Simulation summary

Formula; System; Functional; Remark; Removal energy (at the easiest site found, with any ligands taken from the surface) [eV]
initially bare Si(111), with adatoms and rest atoms (2×2), after adsorbing 2.6 F per nm²; removal of one surface atom as SiF2(g), 1.53 nm² cell; r2SCAN+rVV10; "not checked against measurements; a rebuilt layer, which a real surface needn't reach; an upper bound"; 3.86
H-passivated Ge(111), one H per top Ge, with 1.6 nm⁻² O added by adsorption; removal of one surface atom as Ge(g), surface unit cell of 1.25 nm²; RPBE//r2SCAN+rVV10; "not checked against measurements; an upper bound"; 4.66